{"formula": "TiN(111) ending in a complete oxygen layer at the would-be nitrogen sites, with every third O atom bonded to H", "case": "bis(ethylcyclopentadienyl)ruthenium adsorbed on a full inhibitor layer of trimethoxy(propyl)silane (bound by Si(nPr)(OMe)3 + H* → SiC5H13O2* + CH4O; 1.8 per nm²), 1.62 nm² cell", "xc": "rev-vdW-DF2//r2SCAN+rVV10", "remark": "not checked against measurements", "molecular adsorption energy (negative if bound) [eV]": -0.69}
{"formula": "H-terminated Si₀.₅Ge₀.₅(100)-(2×1) with one H per dimer atom", "case": "etch step F2(g) → F (on the site's neighbour Ge) + F (on the site's neighbour Ge), with the surface's Ge-Ge parted (the first reaction of F2 near the Si-Ge back bond of (*Ge)(*GeH)(*Si)SiH), at a site with one Si that starts bonded to H at 1.49, Si at 2.36, Ge at 2.40 and Ge at 2.45 Å, 1.22 nm² cell", "xc": "rev-vdW-DF2//r2SCAN+rVV10", "remark": "not checked against measurements; one random arrangement of the alloy", "reaction energy (from the separated reactants to the product) [eV]": -4.31}